formula, case, theory, remark, isotropic ⁴⁵Sc hyperfine coupling a [MHz], axial ⁴⁵Sc hyperfine coupling b (A∥ = a + 2b) [MHz]
monoclinic hafnia, "Sc_Hf–Nb_Hf, charge -1, spin 1/2, about C1 symmetry, nucleus: Sc with 7 O at 2.06 to 2.31 Å, part of the defect, 3.85 Å from the atom with the most spin", PBEsol on HSE06 geometries, transition-metal guests' couplings missed their lab check, 3.67, 0.91
monoclinic zirconium dioxide, "Sc_Zr–Ga_Zr, charge -1, spin 1/2, about C1 symmetry, nucleus: Sc with 7 O at 2.06 to 2.29 Å, part of the defect, 2.29 Å from the atom with the most spin", r2SCAN on HSE06 geometries, transition-metal guests' couplings missed their lab check; this charge is never the stable one, -13.0, 0.31